Calculated properties

Task: estimate the GGA-PBE result for O(i)[0] in ZrTe2 [P-3m1, #164] (27-atom cell, Te-rich growth conditions) (remark: doubtful: it includes the strain energy of another functional's geometry).
Answer: defect formation energy -1.7 eV

Q: What does r²SCAN give for V(Pd)[0] in CsKPdBr4 [Pmmm, #47] (28-atom cell, chemical potentials of the pure elements) (remark: doubtful: it includes the strain energy of another functional's geometry)?
A: The defect formation energy is 2.9 eV.

Task: estimate the r2SCAN+rVV10 result for Se(i)[0] in TaMoSe3Te [P3m1, #156] (24-atom cell, chemical potentials of the pure elements) (remark: doubtful: it includes the strain energy of another functional's geometry).
Answer: defect formation energy 1.9 eV

Q: What does PET-OMAD-S (machine-learned potential) give for Se(S)[0] (site 2 of 2) in Zn3S2Se [P21, #4] (24-atom cell, chemical potentials of the pure elements)?
A: The defect formation energy is 0.3 eV.

Q: What does GGA-PBE give for V(Al)[0] (site 1 of 2) in Ni3Al4 [P-1, #2] (35-atom cell, Al-rich growth conditions)?
A: The defect formation energy is 2.4 eV.

Q: What does MACE-MPA-0 (machine-learned potential) give for V(Si)[0] (site 8 of 15) in GeSi15 [Cm, #8] (48-atom cell, Si-rich growth conditions)?
A: The defect formation energy is 2.3 eV.

Q: What does SevenNet-l3i5 (machine-learned potential) give for V(O)[0] (site 3 of 4) in SnSiO4 [P21, #4] (24-atom cell, chemical potentials of the pure elements)?
A: The defect formation energy is 3.4 eV.

Q: What does PBE+D3(BJ) give for V(Se)[0] (site 3 of 4) in Sn3PtSe8 [P2/m, #10] (24-atom cell, chemical potentials of the pure elements)?
A: The defect formation energy is 1.5 eV.

Q: What does GGA-PBEsol give for V(B)[0] (next to 2 B and 1 C) in CsB3C5 [Amm2, #38] (36-atom cell, chemical potentials of the pure elements)?
A: The defect formation energy is 2.2 eV.

Q: What does GGA-PBEsol give for N(i)[0] in VMoN2 [P-3m1, #164] (36-atom cell, chemical potentials of the pure elements)?
A: The defect formation energy is 3.2 eV.

Task: estimate the MACE-MPA-0 (machine-learned potential) result for O(i)[0] in Sc2O3 [R-3c, #167] (40-atom cell, O-rich growth conditions).
Answer: defect formation energy 1.2 eV

Task: estimate the SevenNet-0 (machine-learned potential) result for Cd(i)[0] in zincblende CdO (32-atom cell, O-rich growth conditions).
Answer: defect formation energy 3.5 eV

Q: What does GGA-PBEsol give for a neutral Cs vacancy in Cs2LiGaF6 [P-3m1] (30-atom cell, from the pure elements)?
A: The defect formation energy is 7.0 eV.

Q: What does GGA-PBEsol give for a neutral Se vacancy (site 1 of 3) in Zn6S2Se3Te [P3m1] (36-atom cell, from the pure elements)?
A: The defect formation energy is 3.5 eV.

Q: What does MACE-MPA-0+D3(BJ) (machine-learned potential) give for a neutral Sb vacancy (site 2 of 3) in ScSb3Se4Te2 [Cm] (30-atom cell, from the pure elements)?
A: The defect formation energy is 1.3 eV.

Task: estimate the PET-OMat-S (machine-learned potential) result for V(Sn)[0] in TiSn3S8 [R-3m, #166] (24-atom cell, chemical potentials of the pure elements).
Answer: defect formation energy 1.9 eV

Q: What does PET-OMat-S (machine-learned potential) give for a neutral Pd vacancy in L12 Pd3Sn [Pm-3m] (32-atom cell, Sn-rich)?
A: The defect formation energy is 0.6 eV.

Q: What does LDA give for Al(Hf)[0] in Hf2AuAl3 [R-3m, #166] (24-atom cell, chemical potentials of the pure elements)?
A: The defect formation energy is 1.5 eV.

Q: What does LDA give for V(Se)[0] in NaCuSe [Cmme, #67] ((110) biaxial strain ε = +0.8%, 24-atom cell, relative to the pure elements) (remark: doubtful: it includes the strain energy of another functional's geometry)?
A: The defect formation energy is 2.1 eV.

Q: What does r²SCAN give for B(i)[0] in CaIrO3 [Cmcm, #63] (30-atom cell, chemical potentials of the pure elements) (remark: doubtful: it includes the strain energy of another functional's geometry)?
A: The defect formation energy is -0.9 eV.

Task: estimate the PET-OMat-S (machine-learned potential) result for V(N)[0] in Zr3N4 [I41/amd, #141] (28-atom cell, N-rich growth conditions).
Answer: defect formation energy 3.3 eV

Task: estimate the GGA-PBEsol result for V(Ti)[0] in Ti2CO [R-3m, #166] (28-atom cell, chemical potentials of the pure elements).
Answer: defect formation energy 3.4 eV

Q: What does PBE+D3(BJ) give for V(Ti)[0] in ZrTiS4 [P-3m1, #164] (24-atom cell, chemical potentials of the pure elements)?
A: The defect formation energy is 7.6 eV.

Task: estimate the LDA result for V(Ge)[0] (site 5 of 9) in Ge9Si [R3m, #160] (30-atom cell, Si-rich growth conditions) (remark: doubtful).
Answer: defect formation energy 2.3 eV

Task: estimate the MACE-MPA-0 (machine-learned potential) result for V(Mo)[0] (site 1 of 2) in WMo3C4 [Pmm2, #25] (32-atom cell, chemical potentials of the pure elements).
Answer: defect formation energy 4.4 eV

Task: estimate the PW91 result for a neutral Ga interstitial in InGaAl2O6 [R3] (40-atom cell, from the pure elements) (remark: doubtful: it includes the strain energy of another functional's geometry).
Answer: defect formation energy 6.6 eV

Task: estimate the PBE+D3(BJ) result for V(Se)[0] in 2H-WSe2 [P63/mmc, #194] (24-atom cell, W-rich growth conditions).
Answer: defect formation energy 2.4 eV

Task: estimate the GGA-PBE result for V(In)[0] in ScInN2 [R-3m, #166] (biaxial ε∥ = +2% in (0001) ({111} in cubic indices), 28 atoms/cell, μi from the pure elements).
Answer: defect formation energy 4.3 eV

Task: estimate the GGA-PBE result for V(N)[0] (next to 4 Al and 2 Sc) in ScAl3N4 [Pm-3m, #221] (32-atom cell, chemical potentials of the pure elements).
Answer: defect formation energy 4.0 eV

Task: estimate the r²SCAN result for Cd(Cu)[0] in Cu2CdTiS4 [I-42m, #121] (32-atom cell, chemical potentials of the pure elements) (remark: doubtful: it includes the strain energy of another functional's geometry).
Answer: defect formation energy 0.5 eV

Task: estimate the r²SCAN result for V(Ge)[0] in ZnGeO3 ilmenite (40-atom cell, chemical potentials of the pure elements) (remark: doubtful: it includes the strain energy of another functional's geometry).
Answer: defect formation energy 10.9 eV

Task: estimate the PET-OMAD-S (machine-learned potential) result for a neutral Sc-on-Y antisite in YScIn2N4 [R-3m] (32-atom cell, from the pure elements).
Answer: defect formation energy -0.2 eV